Calculated properties

At the MACE-MPA-0 (machine-learned potential) level, Mg2Zr2Zn in I4/mmm shows an atomic volume of 20.6 A^3/atom.
According to r2SCAN, CoNiCu3 in Cm has an atomic volume of 11.1 A^3/atom.
At the HSE06+D3 level, Sn2GeS2Se4 in C2/m shows an atomic volume of 24.4 A^3/atom.
According to HSE06, AgAuAl2 in P-1 has an atomic volume of 17.0 A^3/atom.
According to SevenNet-l3i5 (machine-learned potential), YSc2Ti3Pt3 in Amm2 has an atomic volume of 19.5 A^3/atom.
According to r2SCAN, Sc2Zn3Ge in Fmmm has an atomic volume of 17.1 A^3/atom.
At the rVV10 level, ZrSHBr in R3m shows an atomic volume of 18.4 A^3/atom.
According to MACE-MPA-0 (machine-learned potential), VFe8 in I4/mmm has an atomic volume of 12.0 A^3/atom.
According to r2SCAN, FeN2 in Pnnm (remark: doubtful: it relaxed to a cell whose proportions differ from the given one's by over 8%) has an atomic volume of 8.0 A^3/atom.
At the r2SCAN level, Nb3Cu2Al4 in C2/m shows an atomic volume of 15.3 A^3/atom.
At the r2SCAN level, PdTl2Br5Cl in I4mm shows an atomic volume of 29.7 A^3/atom.
According to PBEsol, Hf2Zr3Rh3 in Immm has an atomic volume of 18.1 A^3/atom.
According to PBEsol, BaRuIrAs2 in I-4m2 has an atomic volume of 20.9 A^3/atom.
According to Stillinger-Weber (force field), Cd8S6TeSe in Pm has an atomic volume of 26.2 A^3/atom.
At the PET-MAD-S 1.6 (machine-learned potential) level, RaSr2S3 in P-3m1 shows an atomic volume of 30.2 A^3/atom.
According to r2SCAN+D3(BJ)-ATM, K2Na2ThO4 in C2/m has an atomic volume of 18.3 A^3/atom.
At the PET-OMAD-S (machine-learned potential) level, Na2HgSnSe4 in I-42m shows an atomic volume of 24.6 A^3/atom.
At the PBEsol level, Ba4SiCl4 in C2/m shows an atomic volume of 38.5 A^3/atom.
At the PET-MAD-S 1.6 (machine-learned potential) level, Mg3La3Cu3As5P in P31m shows an atomic volume of 22.0 A^3/atom.
According to r2SCAN, CsKSnF6 in C2 has an atomic volume of 22.6 A^3/atom.
At the PET-OMat-S (machine-learned potential) level, Ti6SnGePt in P-6 shows an atomic volume of 17.5 A^3/atom.
At the vdW-DF3-opt2 level, VPd in Pnma shows an atomic volume of 13.9 A^3/atom.
At the PBEsol level, Zr3Ti3Sn2Pb in P-62m shows an atomic volume of 20.5 A^3/atom.
According to PET-OMat-S (machine-learned potential), Ba4Ca8Al3Pb in Cm has an atomic volume of 39.9 A^3/atom.